* CsMnH₃ in R3̄m: r2SCAN with independent particles and HSE06's gap, where absorption reaches 1 per μm (remark: 0.39 eV above the gap) photon energy at which absorption reaches 1 per μm 2.42 eV